Computed values

C15H8ClNO2 (P-1, triclinic) by r2SCAN+rVV10 => electron effective mass along a direction 8° from [01−1] 4.2 mₑ, electron effective mass along a direction 18° from [1−1−1] 16 mₑ, electron effective mass along a direction 18° from [110] 40 mₑ
zinc silicate (Pbca, orthorhombic) by r2SCAN => electron effective mass along the a axis 0.36 mₑ, electron effective mass me* along the c direction 0.37 mₑ, me* along b 0.40 mₑ
Rb3BaZn2F9 (P-3m1) by r2SCAN => me* (∥ ab) 0.51 mₑ, electron effective mass me* along the c direction 0.52 mₑ
ordered K0.5Na0.5LiSO4 (P2_12_12_1, orthorhombic) by r2SCAN => me* along b 0.58 mₑ, electron effective mass along the a axis 0.59 mₑ, electron effective mass me* along the c direction 0.64 mₑ
thorium triselenide (P2_1/m, monoclinic) by r2SCAN+rVV10 => electron effective mass along the a axis 0.17 mₑ, electron effective mass perpendicular to the ab plane 3.8 mₑ, me* along b 6.5 mₑ
RbTl2CdF5 (Immm) by r2SCAN => electron effective mass me* along the c direction 0.51 mₑ, electron effective mass along the a axis 0.60 mₑ, me* along b 0.91 mₑ
DyPbTlBr6 (P-31c, trigonal) by r2SCAN+rVV10 => me* (∥ ab) 1.4 mₑ, electron effective mass me* along the c direction 1.6 mₑ
C12H8O2N4 (C2/m, monoclinic) by r2SCAN+rVV10 => electron effective mass along a direction 3° from [100] 2.9 mₑ, me* along b 5.1 mₑ, electron effective mass in a direction tilted 3 degrees from the perpendicular to the ab plane 9.3 mₑ
Li2MoP2O8 (Cc, monoclinic) by r2SCAN+U => me* along b 6.2 mₑ
NiV2O4(SeO3)2 (P-1) by r2SCAN+U => electron effective mass along a direction 18° from [01−1] 3.1 mₑ, electron effective mass along a direction 16° from [011] 5.0 mₑ, effective electron mass at 6° to the a* axis 30 mₑ
ScCsP2Se3S4 (C2, monoclinic) by r2SCAN+rVV10 => effective electron mass at 8° to the a* axis 0.33 mₑ, me* along b 0.62 mₑ, me* at 8° from c 3.8 mₑ
PaAc2Rb2S6 (C2/m, monoclinic) by r2SCAN+rVV10 => electron effective mass along a direction 8° from [100] 2.6 mₑ, me* along b 2.7 mₑ, electron effective mass in a direction tilted 8 degrees from the perpendicular to the ab plane 8.0 mₑ
pakhomovskyite (Co3(PO4)2·8H2O) by r2SCAN+U+rVV10 => me* at 3° from c 48 mₑ
ZnSrOSe (Cmc2_1, orthorhombic) by r2SCAN => electron effective mass along the a axis 0.20 mₑ, me* along b 0.25 mₑ, electron effective mass me* along the c direction 0.34 mₑ
Cs2SeBr4Cl2 (I4/mmm) by r2SCAN+rVV10 => me* (∥ ab) 0.40 mₑ, electron effective mass me* along the c direction 0.80 mₑ
Ac2SrS4 (I-42d, tetragonal) by r2SCAN+rVV10 => me* (∥ ab) 0.72 mₑ, electron effective mass me* along the c direction 0.45 mₑ